- amorphous SiO2 film surface with an areal OH density of 4.1/nm², Mo(CO)6 adsorbed on a full inhibitor layer of trimethoxy(phenyl)silane (bound by SiPh(OMe)3 + H* → SiC8H11O2* + CH4O; 2.1 per nm²), 1.45 nm² surface unit cell: transition-state theory on rev-vdW-DF2//r2SCAN+rVV10 (remark: not checked against measurements; one patch of a glass that a learned potential made; the slab has a lower form; with estimated vibrations) activation energy of non-dissociative desorption at 250 °C (Arrhenius) 0.42 eV, log10 of the molecular desorption rate constant in s⁻¹ at 150 °C 11.4, log10 of the molecular desorption rate constant in s⁻¹ at 250 °C 12.4, log10 of the molecular desorption rate constant in s⁻¹ at 350 °C 13.0
- reaction cod* → cyclo[CCH2CH2CHCHCH2CH2CH]* + H* on Al-terminated θ-CuAl2(001), cod: 1,5-cyclooctadiene: harmonic transition-state theory on RPBE//rev-vdW-DF2 base-10 logarithm of the forward reaction rate constant in s⁻¹ at 200 °C -4.7, base-10 logarithm of the forward reaction rate constant in s⁻¹ at 300 °C -1.8, base-10 logarithm of the forward reaction rate constant in s⁻¹ at 400 °C 0.3, log10 of the reverse rate coefficient in s⁻¹ per surface site at 300 °C, for unit coverages of the reacting species 1.0, log10 of the reaction probability per incident gas molecule at 300 °C -17.3
- zinc-blende BN, Al_i defect, μ_i = μ_i(pure element) for every species: HSE (remark: a lower state may be missing; the guest may have taken a host atom's site; not converged with the cell's size; not checked against measurements) defect formation energy of the -1 charge state for E_F at the valence band edge 17.21 eV
- wurtzite AlN [P63mc], interstitial Zn, neutral, averaged over directions: r2SCAN + T-matrix and Boltzmann transport (remark: this method missed its lab check) threshold defect concentration (10% decrease in lattice thermal conductivity κ_lat, 300 K) 2.8e+18 cm^-3, threshold defect concentration (50% decrease in lattice thermal conductivity κ_lat, 300 K) 3.9e+19 cm^-3
- gaseous RhCp(thf), name: (cyclopentadienyl)(tetrahydrofuran)rhodium: ωB97M-V//ωB97X-D3(BJ) (remark: not checked against measurements; a ground state's spin is unsure) electron affinity (adiabatic, anion in loosely held pieces) 0.01 eV, vertical detachment energy of the anion (weakly bound fragments) 0.73 eV
- dissociation of ZrBr4⁻ into ZrBr3 and Br⁻ in the gas phase: ωB97M-V//ωB97X-D3(BJ) (remark: not checked against measurements) reaction energy for dissociation at 0 K 2.76 eV
- gas-phase reaction Si(NMe2)3(Me-amd) → Si(NMe2)2(Me-amd) + NMe2, Me-amd: N,N'-dimethylacetamidinato: a collision-limit estimate on ωB97M(2)//PBE0-D3(BJ) (remark: not checked against measurements) maximum possible log10 k∞ at 200 °C, k∞ in s⁻¹ -19.7, maximum possible log10 k∞ at 300 °C, k∞ in s⁻¹ -12.7, maximum possible log10 k∞ at 400 °C, k∞ in s⁻¹ -7.8
- monoclinic HfO2 [P21/c], Mn on Hf's site, net spin 4 μB at charge +1 and 3 μB at charge 0: HSE06 + one-dimensional multiphonon theory (remark: the spin is unsure; the host also self-traps holes; from an extrapolated curve; other routes probably dominate; such values missed their lab check badly, and real capture can be far faster) direct nonradiative multiphonon hole capture cross section at T = 300 K, initial charge state 0 9.1e-18 cm², direct nonradiative multiphonon hole capture cross section at T = 150 K, initial charge state 0 8.1e-18 cm², direct nonradiative multiphonon hole capture cross section at T = 450 K, initial charge state 0 9.9e-18 cm², C_p (300 K, direct multiphonon capture, defect charge q = 0 before capture) 6e-11 cm³/s, E_a of the hole-capture cross-section σ_p(T) around 300 K (initial charge state q = 0) 0.01 eV
- Ir(111) slab with a p(2×2) array of O adatoms in threefold fcc positions (¼ monolayer), O atom (in C6H15O3Si; bonded to C and Si, and to Ir of the surface) of reacted Si(OEt)4 (split into C6H15O3Si (on Ir and O) and C2H5O (on Ir)), adsorbate coverage of 0.98 per nm²: r2SCAN+rVV10 (remark: other products may be lower) interatomic distance between bonded O and C atoms 1.45 Å, interatomic distance between bonded O and Si atoms 1.70 Å, O–Ir bond length to the surface 2.20 Å, z coordinate relative to the highest non-hydrogen atom of the slab without adsorbate 1.0 Å
- amorphous-phase InGaZnO4, O atom (neighbours Ga at 1.82 Å (which has 4 O), Zn at 1.93 Å (4 O), In at 2.11 Å (5 O)), quenched, defect-free, sample ID 4, 1 eV broadening applied, energy calibrant: measured ZnO peak: r2SCAN with a full core hole (remark: such values missed their lab check; a learned potential made the glass) O K-edge absorption threshold (taken at a cross-section of 0.25 Mb) 532.14 eV, centroid energy of the O K-edge absorption spectrum between 528 and 548 eV 538.62 eV, energy position of peak 1 of 3 in the O K-edge X-ray absorption near-edge structure 535.5 eV, energy position of oxygen K-edge XANES peak 2 of 3 542.3 eV, O K-edge XANES peak position (peak 3 of 3) 545.0 eV
- TaI3_ads → TaI2_ads + I_ads on aluminum-terminated Al3Ta(110): harmonic transition-state theory on RPBE//rev-vdW-DF2 base-10 logarithm of the forward reaction rate constant in s⁻¹ at 200 °C 9.1, base-10 logarithm of the forward reaction rate constant in s⁻¹ at 300 °C 9.6, base-10 logarithm of the forward reaction rate constant in s⁻¹ at 400 °C 10.0, log10 of the reverse rate coefficient in s⁻¹ per surface site at 300 °C, for unit coverages of the reacting species 8.2
- Ir atom dissolved interstitially in amorphous Ru46W28N26, optimized from starting points in the largest free-volume pockets, avg. over sites: r²SCAN (remark: a learned potential made the glass) QTAIM charge of Ir at the saddle point of the hop with the smallest migration barrier -0.26 e, volume of the Bader basin of Ir at the easiest hop's saddle 17.7 Å³, atomic magnetic moment of Ir at the saddle of the minimum-barrier hop 0.0 μ_B, nearest-neighbor distance of Ir at the saddle point of the lowest-barrier hop 2.05 Å
- zinc-blende SiGe [F-43m], Y on Si's site, an ordered alloy, net spin 0 μB at charge +1 and 1 μB at charge 0: r²SCAN (remark: one vibration describes it poorly; such barriers missed their lab check, and real ones can be far lower) height of the crossing point above the initial-state minimum in the configuration coordinate diagram, hole capture at q = 0 0.04 eV
- Ge, (C_Ge + Si_Ge) complex, at the measured lattice, charge 0, atom: Ge with 1 C at 2.12 Å and 3 Ge at 2.50 to 2.51 Å, 2.1 Å from the defect: r2SCAN ΔSCF (remark: such values missed their lab check; one k-point can split like atoms by about 0.3 eV) Ge 2p binding energy shift with respect to the pristine bulk 0.37 eV, Ge 2p BE shift due to initial-state effects, relative to the perfect lattice 0.30 eV, final-state contribution to the Ge 2p core-level shift relative to the perfect crystal 0.07 eV
- Ga-Sb bond breaking by OH⁻(aq) in GaSb modeled as a GaCl2(H2O)-SbH2 cluster, 3 more waters included explicitly, 1 mol dm⁻³ etchant, proceeds by hydrolysis: PBE0-D3(BJ)/SMD//B3LYP-D4 (remark: this method missed its lab check; the change with temperature is unreliable; the metal has fewer neighbors than in many solids, so may react far more easily than its film; the metal may hold too few waters; ωB97M-V's barriers on metals are below measured ones) common logarithm of the transition-state theory (TST) rate per bond per second in 1 molar etchant at 80 °C -12.4
- wurtzite Zn0.67Mg0.33O with 2.08% of the anions replaced by Se, cell and ions relaxed to zero stress, single Zn32Mg16O47Se SQS cell: GGA-PBEsol (remark: the same calculation in r2SCAN+rVV10 missed its lab check) in-plane optical dielectric constant (perpendicular to c) 4.21, out-of-plane optical dielectric constant (parallel to c) 4.31